First-principles data

## Ga5Al3Se6S2 (P3m1), +2% biaxial strain in the (0001) plane
PBE+D3(BJ) results
average volume per atom: 25 A^3/atom

## Sc$_2$Ge$_2$O$_5$ (P$\bar{3}$m1)
LDA results
average volume per atom: 12 A^3/atom

## Hf3ZrSi4S4 (I4mm), +0.8% biaxial strain in the (100) plane
PBE results
average volume per atom: 17 A^3/atom

## CoDyBa$_2$O$_5$ (P2$_1$)
PBE+U results
average volume per atom: 17 A^3/atom

## Hf2MoN3 (Immm), at 12 GPa
PBE results
average volume per atom: 11 A^3/atom

## AgCs$_2$SbI$_6$ double perovskite
vdW-DF results
average volume per atom: 46 A^3/atom

## Cd$_2$MgO$_3$ (P3m1), under 16 GPa pressure
SevenNet-l3i5 (machine-learned potential) results
average volume per atom: 14 A^3/atom

## Al$_4$Se$_3$S (P3m1)
PET-OMAD-S+D3(BJ) (machine-learned potential) results
average volume per atom: 23 A^3/atom

## GeSb$_2$SeTe$_3$ (Imm2)
PBEsol results
average volume per atom: 30 A^3/atom

## Bi2RuAlO6 (Fm-3m), at 4 GPa
PBEsol results
average volume per atom: 11 A^3/atom

## Li6CdZn (R-3m), -2.4% biaxial strain in the (0001) plane
PBEsol results
average volume per atom: 16 A^3/atom

## AgSbSeTe (P3m1), -2% isotropic strain within the (0001) plane
MACE-MPA-0 (machine-learned potential) results
average volume per atom: 27 A^3/atom